{"compound": "MoSe2", "system": "Fe_Mo center in a sheet, 8.33% Fe", "method": "GGA-PBE", "E_vac − E_F [eV]": 4.59}
{"compound": "PtPdF8(100) slab", "space_group": "C2", "system": "13.5 Å film", "method": "LDA", "E_vac − E_F [eV]": 8.91}
{"compound": "L12 MnPt3(111) slab", "space_group": "Pm-3m", "system": "11.2 Å film", "method": "optB86b-vdW", "E_vac − E_F [eV]": 5.44}
{"compound": "InAuCuSb", "space_group": "P3m1", "system": "(11-20) surface, 6.5 Å film", "method": "GGA-PBEsol", "E_vac − E_F [eV]": 4.49}
{"compound": "Ta2NbN3(10-10) slab", "space_group": "P-62c", "system": "13.5 Å film", "method": "GGA-PBEsol", "E_vac − E_F [eV]": 4.55}
{"compound": "YScAs2", "space_group": "P4/mmm", "system": "(110) surface, 11.2 Å film", "method": "PBE+SOC", "E_vac − E_F [eV]": 4.09}
{"compound": "TiGe2", "system": "thin film exposing the (001) face, about 11 Å thick", "method": "GGA-PBE", "E_vac − E_F [eV]": 4.03}
{"compound": "WSTe", "space_group": "R3m", "system": "freestanding sheet, 3 layers", "method": "LDA", "remark": "doubtful", "E_vac − E_F [eV]": 5.99}
{"compound": "Cu3Al", "space_group": "Pmmn", "system": "(001) surface, 9.0 Å film", "method": "r²SCAN", "E_vac − E_F [eV]": 4.58}
{"compound": "CsCl-type SmCd(110) slab", "space_group": "Pm-3m", "system": "5.4 Å film", "method": "GGA-PBEsol", "E_vac − E_F [eV]": 3.02}
{"compound": "Sr4As2O", "system": "thin film exposing the (100) face, about 7 Å thick (on the ordered crystal's own axes), with Pb for the outermost Sr", "method": "PBE+D3", "E_vac − E_F [eV]": 3.31}
{"compound": "Ca2AgSi", "system": "thin film exposing the (010) face, about 8 Å thick (on the ordered crystal's own axes), with Hg for the outermost Ag", "method": "LDA", "E_vac − E_F [eV]": 3.08}
{"compound": "TaMo4", "system": "thin film exposing the (0001) face, about 14 Å thick ({111} on the underlying cubic axes)", "method": "GGA-PBE", "E_vac − E_F [eV]": 3.94}
{"compound": "CaNi2Si2(100) slab", "space_group": "I4/mmm", "system": "4.0 Å film", "method": "LDA", "E_vac − E_F [eV]": 4.00}
{"compound": "CuAl5", "system": "thin film exposing the (001) face, about 13 Å thick ({111} on the underlying cubic axes), with Ga for the outermost Al", "method": "GGA-PBEsol", "E_vac − E_F [eV]": 4.28}
{"compound": "TiZrPTe2", "system": "neutral v_Te center (next to 3 Ti) in a sheet, 35-atom cell", "method": "GGA-PBE", "remark": "doubtful", "E_vac − E_F [eV]": 4.89}